Calculated properties

At the rev-vdW-DF2 level, single-layer WS2 stacked on polar single-layer CuInP2S6 (2x2 on 1x1, misfit strain in the polar layer, its P away from WS2, Cu-free side at the interface) (remark: not checked against measurements) shows a valence band maximum relative to the vacuum above of -5.941 eV and a conduction band minimum relative to the vacuum above of -5.291 eV. At the r2SCAN+rVV10 level, a surface Cu atom (bonded to 9 Cu, and to Si of the adsorbate; level with the adsorbate-free surface's top heavy atom; one of 3 alike) beside reacted SiBr4 (split into Br3Si (on Cu) and Br (on Cu)) on bare Cu(111) surface (1.14 nm⁻² coverage) (remark: other products may be lower) shows a shortest bond length Cu-Cu of 2.47 Å, a longest bond length Cu-Cu of 2.54 Å and a bond length Cu-Si (to the adsorbate) of 2.47 Å. According to PBEsol ΔSCF on r2SCAN+rVV10 geometries, a surface Ru atom (bonded to H and 9 Ru; level with the adsorbate-free surface's top heavy atom; one of 2 alike) beside the adsorbed product of the step Cu(acac)2 → Cu(acac)* + acac* on bare Ru(0001) surface (0.99 nm⁻² coverage) (remark: its lab check passed, but had no case like this; the product may have lower forms) has a core-level Ru 3d5/2 binding energy (from the Fermi level, calibrated to one measured line) of 279.68 eV and a core-level Ru 3d5/2 binding-energy shift (relative to the substrate's own line) of -0.31 eV. According to HSE06 (partly with r2SCAN force constants) + T-matrix and Boltzmann transport, Ge(Si) in diamond cubic elemental silicon in Fd-3m (charge-neutral) (remark: the same calculation in r2SCAN missed its lab check) has a lattice thermal conductivity at 300 K (1e17 defects/cm³) of 174 W/(m K), a lattice thermal conductivity at 300 K (1e18 defects/cm³) of 172 W/(m K), a lattice thermal conductivity at 300 K (1e19 defects/cm³) of 157 W/(m K), a lattice thermal conductivity at 300 K (1e20 defects/cm³) of 107 W/(m K) and a lattice thermal conductivity at 300 K (1e21 defects/cm³) of 46.7 W/(m K). According to scalar-relativistic LDA, a neutral Al atom interacting with a neutral Sn atom in vacuum (lowest-energy electronic solution found, vs. two non-interacting atoms) (remark: not checked against measurements; the basis may hold a barely bound electron too tightly) has an interaction energy (0.4 Å apart) of 2304.0 eV. At the ωB97X-D3(BJ) level, the reactant complex of the gas-phase reaction Al(CH3CH(CH3)O)(CH3)2 + Si(OOH)(OSiH3)3 → Al(OOSi(OSiH3)3)(CH3CH(CH3)O)(CH3) + CH4 (singlet; second reactant: a molecular model of a hydroperoxide; surface modeled: silica) shows an entropy at 298 K and 1 bar relative to the separated reactants of -248.0 J/(mol K), a Al-O distance (additional bond between the two reactants) of 1.89 Å, a Al-O Mayer bond order (additional bond between the two reactants) of 0.57, a O-Si distance (additional bond between the two reactants) of 1.90 Å, a O-Si Mayer bond order (additional bond between the two reactants) of 0.59 and a total Hirshfeld charge on the first reactant's atoms of 0.02 e. At the r²SCAN level, RuAl (CsCl prototype) with Ru replaced by Cu at the Σ5 [001](310) STGB (areal solute density 1.18 atoms/nm²) (remark: not checked against measurements; the solute's site lies off the boundary plane; the functionals disagree on the sign) shows a segregation energy from the same sort of site in bulk RuAl (negative if bound) (most stable site) of 0.04 eV. According to optB88-vdW//rev-vdW-DF2, SiCl3N(CH3)2(a) → N(CH3)2(a) + SiCl3(a), NiSi(111), Ni/Si termination (remark: the same calculation in rev-vdW-DF2 missed its lab check; only an estimate, as no saddle converged; further bonds break past the saddle) has an activation barrier from the adsorbed reactant of 0.92 eV and an energy of the transition state relative to the gas-phase reactant of 0.11 eV.